According to r2SCAN+rVV10, BiGeTe3 [No. 12] has a Te rms displacement from equilibrium along a, ⟨u_a²⟩^(1/2), at 298 K of 0.123 Å, an rms displacement u_rms of Te along [010] at T = 298 K of 0.115 Å and an rms thermal displacement of Te atoms parallel to c at 298 K of 0.124 Å.
At the r2SCAN+rVV10 level, Ba3GaS4Cl [No. 62] shows a Ba rms displacement from equilibrium along a, ⟨u_a²⟩^(1/2), at 298 K of 0.114 Å, an rms displacement u_rms of Ba along [010] at T = 298 K of 0.102 Å, an rms thermal displacement of Ba atoms parallel to c at 298 K of 0.117 Å, a Ga rms displacement from equilibrium along a, ⟨u_a²⟩^(1/2), at 298 K of 0.100 Å, an rms displacement u_rms of Ga along [010] at T = 298 K of 0.088 Å and an rms thermal displacement of Ga atoms parallel to c at 298 K of 0.093 Å.
According to r2SCAN+rVV10, Cu2MoSe4 [No. 121] has an rms thermal displacement of Cu atoms parallel to c at 298 K of 0.148 Å, a √⟨u_⊥c²⟩ of Cu at 298 K of 0.109 Å, an rms thermal displacement of Mo atoms parallel to c at 298 K of 0.110 Å, a √⟨u_⊥c²⟩ of Mo at 298 K of 0.082 Å, an rms thermal displacement of Se atoms parallel to c at 298 K of 0.128 Å and a √⟨u_⊥c²⟩ of Se at 298 K of 0.111 Å.
At the r2SCAN+U level, Ba3Mn2IrO9 [No. 166] shows an rms thermal displacement of O atoms parallel to c at 298 K of 0.088 Å and a √⟨u_⊥c²⟩ of O at 298 K of 0.085 Å.
At the r2SCAN+U level, Sr3Fe2O5 [No. 71] shows an O rms displacement from equilibrium along a, ⟨u_a²⟩^(1/2), at 298 K of 0.110 Å, an rms displacement u_rms of O along [010] at T = 298 K of 0.078 Å and an rms thermal displacement of O atoms parallel to c at 298 K of 0.076 Å.
At the r2SCAN+rVV10 level, Cd3TeSe2 [No. 43] shows a Se rms displacement from equilibrium along a, ⟨u_a²⟩^(1/2), at 298 K of 0.137 Å, an rms displacement u_rms of Se along [010] at T = 298 K of 0.130 Å and an rms thermal displacement of Se atoms parallel to c at 298 K of 0.131 Å.
According to r2SCAN+rVV10, WMoSe3S [No. 187] has an rms thermal displacement of S atoms parallel to c at 298 K of 0.071 Å and a √⟨u_⊥c²⟩ of S at 298 K of 0.074 Å.
According to r2SCAN meta-GGA, Rb3CoO2 [No. 62] has a Rb rms displacement from equilibrium along a, ⟨u_a²⟩^(1/2), at 298 K of 0.158 Å, an rms displacement u_rms of Rb along [010] at T = 298 K of 0.202 Å, an rms thermal displacement of Rb atoms parallel to c at 298 K of 0.167 Å, a Co rms displacement from equilibrium along a, ⟨u_a²⟩^(1/2), at 298 K of 0.124 Å, an rms displacement u_rms of Co along [010] at T = 298 K of 0.134 Å and an rms thermal displacement of Co atoms parallel to c at 298 K of 0.130 Å.
At the r2SCAN meta-GGA level, Na2YbGeO4 [No. 121] shows an rms thermal displacement of O atoms parallel to c at 298 K of 0.102 Å and a √⟨u_⊥c²⟩ of O at 298 K of 0.101 Å.
According to r2SCAN+rVV10, BaSr2Bi2 [P-3m1] has an rms thermal displacement of Ba atoms parallel to c at 298 K of 0.132 Å, a √⟨u_⊥c²⟩ of Ba at 298 K of 0.137 Å, an rms thermal displacement of Sr atoms parallel to c at 298 K of 0.162 Å, a √⟨u_⊥c²⟩ of Sr at 298 K of 0.124 Å, an rms thermal displacement of Bi atoms parallel to c at 298 K of 0.148 Å and a √⟨u_⊥c²⟩ of Bi at 298 K of 0.120 Å.
At the r2SCAN meta-GGA level, Ba4Sn3O10 [I4/mmm] shows an rms thermal displacement of Ba atoms parallel to c at 298 K of 0.072 Å, a √⟨u_⊥c²⟩ of Ba at 298 K of 0.078 Å, an rms thermal displacement of Sn atoms parallel to c at 298 K of 0.055 Å, a √⟨u_⊥c²⟩ of Sn at 298 K of 0.052 Å, an rms thermal displacement of O atoms parallel to c at 298 K of 0.090 Å and a √⟨u_⊥c²⟩ of O at 298 K of 0.092 Å.
According to r2SCAN meta-GGA, Co5Ge [No. 65] has a Co rms displacement from equilibrium along a, ⟨u_a²⟩^(1/2), at 298 K of 0.071 Å, an rms displacement u_rms of Co along [010] at T = 298 K of 0.074 Å, an rms thermal displacement of Co atoms parallel to c at 298 K of 0.071 Å, a Ge rms displacement from equilibrium along a, ⟨u_a²⟩^(1/2), at 298 K of 0.071 Å, an rms displacement u_rms of Ge along [010] at T = 298 K of 0.075 Å and an rms thermal displacement of Ge atoms parallel to c at 298 K of 0.070 Å.